{"compound": "Pb3O4", "space_group": "P4_2/mbc, #135", "measured": "formation enthalpy = -171.7 kcal/mol (red lead, 298 K)", "method": "LDA", "remark": "doubtful: it includes the strain energy of another functional's geometry", "energy of formation [eV/atom]": -1.35}
{"compound": "Ta2CoRu3", "space_group": "R-3m, #166", "method": "PBEsol", "energy of formation [eV/atom]": -0.11}
{"compound": "Sr4As3PF4", "space_group": "Cm", "method": "MS1", "remark": "doubtful: it includes the strain energy of another functional's geometry", "energy of formation [eV/atom]": -2.36}
{"compound": "In2Po5", "space_group": "C2/m, #12", "system": "sheet, 1 layer thick", "method": "r2SCAN+D4", "energy of formation [eV/atom]": -0.12}